When a neutral vacancy on the Sc sublattice (site 1 of 2) in bixbyite scandium sesquioxide (40 atoms per supercell) is calculated with PBEsol, the average outward displacement of the defect's nearest neighbors is 0.172 Å and the max. displacement of host atoms is 0.223 Å.

We ran optB88-vdW on LaAgO2 (R-3m, #166) and found that its theoretical largest gap near E_F is 2.869 eV and its theoretical ε(lowest unoccupied) − ε(highest occupied) is 2.869 eV.

We ran rVV10 on Pt at the Ni position in NbNiSi (F-43m, #216) (1 of 8 replaced) (remark: doubtful: it includes the strain energy of another functional's geometry) and found that its substitution energy E_sub is -0.29 eV.

We ran PBEsol on a neutral Al antisite on the Ni site in CoNiAl2 (P21, #4) (pure-element reservoirs, 32-atom supercell) and found that its E_form is 0.67 eV.

When a (010) slab of PtNiGeSi (P21/m, #11) (slab thickness = 7.2 Å) is calculated with PBE, the average nearest-neighbor distance is 2.330 Å, the film thickness measured between the outermost atomic centers is 5.729 Å and the shortest interatomic distance is 2.260 Å.

We ran PBEsol on a neutral vacancy on the S sublattice in cobalt disulphide (CoS2) (Pa-3, #205) (24 atoms per supercell) and found that its average outward displacement of the defect's nearest neighbors is 0.045 Å and its max. displacement of host atoms is 0.163 Å.

When Sn4As3 (R-3m, #166) is calculated with PBEsol, the D(E) averaged from about 0.4 eV below to about 0.4 eV above E_F is 0.350 states/eV per atom.

We ran PBE0@PBE on a (110) slab of zinc monoxide (ZnO) (F-43m, #216) (slab thickness = 4.9 Å) and found that its theoretical smallest valence-to-conduction band gap at the same k-point is 3.899 eV. In experiments on bulk ZnO (zinc blende, F-43m), the band gap is 3.27 eV.

We ran PET-OMat-S (machine-learned potential) on Si at the As position in InAlAsBi (R3m, #160) (1 of 7 replaced) and found that its substitution energy E_sub is 1.19 eV.

We ran PBE+D3(BJ) on a nanosheet of Si2CO2 (I-4m2, #119) (1L nanosheet) and found that its ionization energy is 7.12 eV.

When yttrium(III) fluoride (YF3) (Pm-3m, #221) is calculated with HSE06, the theoretical bandgap energy is 9.31 eV.

We ran r²SCAN+D3(BJ) on a sheet of Mo3Se5Te (Cm) (1 layer) and found that its cleavage energy E_cl is 0.43 J m⁻².

When a nanosheet of indium(II) telluride (InTe) (P-6m2, #187) (1L nanosheet) is calculated with PBE+D3(BJ), the cleavage energy E_cl is 0.31 J m⁻².

We ran r2SCAN on a neutral vacancy on the O sublattice (site 7 of 8) in ordered Mg0.375Zn0.625O (P3m1, #156) (pure-element reservoirs, 48-atom supercell) (remark: doubtful: it includes the strain energy of another functional's geometry) and found that its E_form is 4.15 eV.

When CdSnO3 (C2/m) is calculated with PBEsol (remark: doubtful), the hole effective mass (harmonic mean over directions) is 3.150 m_e.

When a neutral S antisite on the Se site in a sheet of ordered GeS0.5Se0.5 (32 atoms per supercell) is calculated with PBE, the ionization energy is 4.73 eV.

We ran AM05 on Sb at the Si position in FeB-type titanium monosilicide (Pnma, #62) (dopant: Sb, 25%) and found that its D(E) averaged from about 0.4 eV below to about 0.4 eV above E_F is 0.525 states/eV per atom.

When a (100) slab of CoPtGeSi (Pmn21, #31) (slab thickness = 7.0 Å) is calculated with PBEsol, the D(E) averaged from about 0.2 eV below to about 0.2 eV above E_F is 0.681 states/eV per atom.

When scandium orthoaluminate (ScAlO3) (R3c, #161) is calculated with PBE, the bulk modulus is 180 GPa. Experimentally, ScAlO3 (orthorhombic perovskite, Pnma) has a bulk modulus of 232 GPa (298 K).

We ran PBEsol on Ir2PdNiSiGe3 (Pm, #6) and found that its mean atomic volume is 14.7 Å^3/atom.

We ran PBE on a (11-20) slab of ordered Cd0.5Hg0.5S0.5Te0.5 (P3m1, #156) (slab thickness = 6.7 Å) and found that its average nearest-neighbor distance is 2.583 Å, its film thickness measured between the outermost atomic centers is 5.055 Å and its shortest interatomic distance is 2.483 Å.

When a (0001) slab of MgCuO3 (R-3, #148) (slab thickness = 18.2 Å) is calculated with r²SCAN+D3(BJ), the maximum site-projected spin moment is 0.841 μB.

When a nanosheet of hafnium(IV) sulfide (HfS2) is calculated with HSE06@PBE, the E_vac − E_CBM is 4.73 eV.

We ran LDA on a neutral Ge antisite on the Sn site in ordered Sn0.5Ge0.5Se2 (P2/m, #10) (+1.5% equibiaxial strain in (100) ∥ {0001}_hex, supercell size: 24 atoms, pure elemental reservoirs) (remark: doubtful: it includes the strain energy of another functional's geometry) and found that its E_form is 0.74 eV.

We ran PBEsol on Zr substituting for Sc in ScInN2 (R-3m) (under +1.2% of biaxial strain in the (0001) plane ({111} on the underlying cubic axes), 25% Zr) and found that its a-axis lattice constant is 3.291 Å, its c is 15.67 Å, its ⟨d_NN⟩ (dopant site, 6-fold coordination) is 2.264 Å and its relative change in volume per atom is 1.313 %.

We ran PET-MAD-S 1.6 (machine-learned potential) on Al2B2N3P (Cm) (remark: without LO-TO splitting) and found that its highest optical phonon frequency at Γ is 1122 cm-1.

We ran r2SCAN on Cd3Hg3S3TeSe2 (P31m, #157) and found that its mean atomic volume is 28.3 Å^3/atom.

We ran PET-OMAD-S (machine-learned potential) on a (11-20) slab of cadmium monosulfide (CdS) (P63/mmc, #194) (slab thickness = 11.5 Å) and found that its surface formation energy is 0.41 J m⁻².

When a (001) slab of delta-titanium(III) nitride (slab thickness = 10.5 Å) is calculated with PBEsol, the average nearest-neighbor distance is 2.059 Å, the film thickness measured between the outermost atomic centers is 8.533 Å and the shortest interatomic distance is 1.991 Å.

We ran LDA on Zr2HfTiO8 (Immm) and found that its theoretical density is 6.299 g/cm3, its average nearest-neighbor distance is 1.998 Å, its a-axis lattice constant is 6.285 Å, its b is 6.702 Å, its c is 6.719 Å and its avg. distance from Ti to its 6 NNs is 1.970 Å.

We ran PBE on W2Ta (P-3m1) and found that its mean atomic volume is 16.7 Å^3/atom.

When a (110) slab of galena (lead monosulfide) (Fm-3m, #225) (slab thickness = 18.8 Å) is calculated with LDA (remark: doubtful: it includes the strain energy of another functional's geometry), the surface formation energy is 0.58 J m⁻².